Computed values

| compound | symmetry | case | method | off-centre shift of oxygen relative to its lattice site [Å] |
|---|---|---|---|---|
| NiSi | Pnma | interstitial-substitutional H-O pair, with O replacing Ni and displaced from the ideal lattice site,, MnP prototype, 96-site cell, d = 2.32 Å, non-overlapping host neighbour shells, H neighbours: 1 Ni + 1 Si, O neighbours: 3 Si | DFT-r2SCAN | 1.13 |